crystal & symmetry & theory & photon energy at which the direct absorption coefficient reaches 1 μm⁻¹ [eV] & calculated absorption onset energy minus bandgap [eV] & photon energy at which the direct absorption coefficient reaches 10 μm⁻¹ [eV] & absorption coefficient at 589 nm from direct transitions [per μm] & ideal solar cell efficiency η (thickness L = 0.5 μm, direct absorption) [%] \\
\hline
Mg₃Fe₃(PO₄)₄ & P1, no. 1 & r2SCAN+U shifted to the HSE06 gap & 4.07 & 0.14 & 6.75 & 0.00 & 0.0 \\